compound & space group & functional & result \\
\hline
RhPd2As6 & P21/c & r²SCAN & modulus of elasticity in shear 73 GPa; Young's modulus E 184 GPa \\
Lu6Sc5SiO17N(110) surface & Cm & r²SCAN & E_surf 1.3 J/m2 \\
Ni2ZnGa & P21 & r²SCAN & modulus of elasticity in shear 33 GPa; Young's modulus E 91 GPa \\
In2SiO5 & P-1 & HSE06 & atomic volume 12 Å³ per atom \\
La6Sc4Al5BO24 & I-4c2 & HSE06 & calculated bandgap energy 4.8 eV \\
CuAl3P2Se2 & Pmc21 & HSE06 & calculated direct gap Eg^dir 2.11 eV; volumetric mass density 3.57 g/cm^3; E_hull (compound itself excluded from the hull) 10 meV per atom \\
Pd4AgHg3(101) surface & Cmmm & r²SCAN & work function Φ 4.6 eV \\
Sr4SnSi3N8 & P1 & r²SCAN & volumetric mass density 4.61 g/cm^3; E_hull (compound itself excluded from the hull) 51 meV per atom; E_coh 5.04 eV atom⁻¹ \\